Computed values

amorphous In-Ga-Zn oxide (In:Ga:Zn = 5:1:6), O atom (neighbours Zn at 1.95 Å (which has 4 O), Zn at 1.97 Å (4 O), Zn at 1.99 Å (4 O), Ga at 2.10 Å (4 O); 2.45 Å from the defect) at interstitial H (charge -1; as H on metal; nearest metals Ga at 1.6 Å, Ga at 2.4 Å, Zn at 2.4 Å, Zn at 2.9 Å and In at 3.2 Å) by HSE06 ΔSCF on r²SCAN geometries (remark: not checked against measurements; a learned potential made the glass; usually not the lowest form at this charge; without the cell's charged background, about 0.2 eV higher per unit of positive charge) -> O 1s core-level shift (CLS) from the mean O binding energy in the pristine film 0.07 eV
o-phase Hf₀.₅Zr₀.₅O₂(100) on an amorphous SiO₂ layer, O atom (bonded to 1 Si at 1.62 Å and 1 Zr at 2.06 Å with an angle of 120°; 2.5 Å from the defect's centre; 0.5 Å into the amorphous SiO2 from the interface) at an O vacancy (charge 0; 1.8 Å into the orthorhombic Hf0.5Zr0.5O2 from the interface) in a stack by PBEsol ΔSCF on HSE06 geometries (remark: atoms' shifts narrowly missed their lab check; one small model of the interface; the alloy is an ordered stand-in) -> change in the same atom's O 1s binding energy on introducing the defect -0.07 eV, initial-state term of ΔEB(O 1s) relative to the same atom in the defect-free model 0.14 eV, contribution of final-state screening to the oxygen 1s XPS shift compared with the same atom without the defect -0.21 eV
amorphous HfO2 on amorphous Al2O3, O atom (bonded to 1 H at 1.00 Å and 3 Hf at 2.14 to 2.34 Å; bonded to the added H; 4.2 Å into the amorphous HfO2 from the interface) at interstitial H (charge +1; 4.7 Å into the amorphous HfO2 from the interface) in a stack by PBEsol ΔSCF on HSE06 geometries (remark: atoms' shifts narrowly missed their lab check; one small model of the interface) -> O 1s core-electron binding energy shift (ΔCEBE), zeroed at the interior average of the amorphous HfO₂ film without the defect 1.34 eV, O 1s binding energy shift due to initial-state effects, relative to the line averaged over the interior of the amorphous HfO₂ before the defect is introduced 0.80 eV, core-hole screening part of the oxygen 1s XPS peak shift from the mean position inside the defect-free amorphous HfO₂ layer 0.54 eV
amorphous SiO₂ with 4.1 Si-CH₃ groups/nm², O atom (in C2H4O2; bonded to H and C; donating an H bond to O) of reacted acetic acid (turned into C3H7O2 (with CH3 from the slab, on Si)), coverage 0.69 per nm² by r²SCAN ΔSCF on r²SCAN+rVV10 geometries (remark: not checked against measurements; one small patch, and a learned potential made the glass; other products may be lower) -> O 1s binding energy shift relative to O bonded to H and C in gas-phase AcOH -2.93 eV, initial-state part of the O 1s shift (relative to O bonded to H and C in gaseous AcOH) -1.65 eV, final-state (screening) part of the O 1s shift (relative to O bonded to H and C in gaseous AcOH) -1.28 eV
amorphous multicomponent oxide with In, Ga and Zn cations in a mole ratio of 2:2:1, O atom (of a hydroxyl; neighbours Ga at 1.97 Å (which has 5 O), Zn at 2.08 Å (4 O), In at 2.32 Å (3 O); H at 0.987 Å; 0.99 Å from the defect) at interstitial H (charge -1; as a hydroxyl; nearest metals Ga at 2.4 Å, Zn at 2.4 Å, Ga at 2.6 Å, In at 2.8 Å and Zn at 2.9 Å) by HSE06 ΔSCF on r²SCAN geometries (remark: a learned potential made the glass; it may ionize in a larger cell; metals trap two of the electrons, and in HSE06 such forms are almost never as stable as charge +1; without the cell's charged background, about 0.2 eV higher per unit of positive charge) -> O 1s core-level shift (CLS) from the mean O binding energy in the pristine film 1.70 eV
amorphous multicomponent oxide with In, Ga and Zn cations in a mole ratio of 2:1:3, O atom (neighbours Ga at 1.93 Å (which has 4 O), Zn at 1.97 Å (4 O), Ga at 2.01 Å (5 O), Zn at 2.19 Å (5 O)), defect-free, quenched sample 2 by LAK ΔSCF on r²SCAN geometries (remark: not checked against measurements; a learned potential made the glass) -> O 1s core-level shift (CLS) from the mean O binding energy in the pristine film 0.47 eV
HfO₂/SiO₂/Si₀.₇₅Ge₀.₂₅(001) (channel strained to Si), O atom (bonded to 2 Si at 1.61 to 1.63 Å with an angle of 147°; 2.6 Å into the amorphous SiO2 from the Si0.75Ge0.25/SiO2 interface at the channel's lower face) in a stack by HSE06 ΔSCF (remark: atoms' shifts narrowly missed their lab check; one small model of the interface; the alloy is an ordered stand-in) -> O 1s binding energy shift with respect to the average peak position within the amorphous SiO₂ on the upper surface of the channel 0.02 eV
Si₄O₅N₂/Si(001) interface, O atom (bonded to 2 Si at 1.62 to 1.64 Å with an angle of 131°; 0.2 Å from the defect's centre; 3.2 Å into the amorphous Si4O5N2 from the interface) at an N vacancy (charge -1; 3.0 Å into the amorphous Si4O5N2 from the interface) in a stack by r²SCAN ΔSCF on HSE06 geometries (remark: atoms' shifts narrowly missed their lab check; one small model of the interface; atoms move off their sites) -> O 1s core-electron binding energy shift (ΔCEBE), zeroed at the interior average of the amorphous Si₄O₅N₂ film without the defect -0.88 eV